DFT results

With r²SCAN+rVV10, we obtain for C9H6FeO8 [No. 2] a bulk modulus divided by modulus of rigidity of 2.04, a longitudinal acoustic velocity of 3.32 km s⁻¹, a transverse sound velocity of 1.81 km s⁻¹, a mean sound velocity vm of 2.02 km s⁻¹, a Debye characteristic temperature of 268 K and a theoretical minimum κL of 0.77 W/(m K).

Calculations on Cu2MgO4 [No. 88] with r2SCAN yield a bulk modulus divided by modulus of rigidity of 2.04, a longitudinal acoustic velocity of 6.70 km s⁻¹, a transverse sound velocity of 3.65 km s⁻¹, a mean sound velocity vm of 4.07 km s⁻¹, a Debye characteristic temperature of 570 K and a theoretical minimum κL of 1.7 W/(m K).

With r2SCAN, we obtain for Sr2MgAu3Ge4 [P-4m2] (remark: metallic, and in good metals electrons carry most of the heat) a bulk modulus divided by modulus of rigidity of 2.61, a longitudinal acoustic velocity of 3.66 km s⁻¹, a transverse sound velocity of 1.85 km s⁻¹, a mean sound velocity vm of 2.07 km s⁻¹, a Debye characteristic temperature of 221 K and a theoretical minimum κL of 0.53 W/(m K).

Calculations on Ti5IrGa2 [No. 139] with r2SCAN (remark: metallic, and in good metals electrons carry most of the heat) yield a bulk modulus divided by modulus of rigidity of 2.18, a longitudinal acoustic velocity of 5.62 km s⁻¹, a transverse sound velocity of 3.00 km s⁻¹, a mean sound velocity vm of 3.35 km s⁻¹, a Debye characteristic temperature of 400 K and a theoretical minimum κL of 1.0 W/(m K).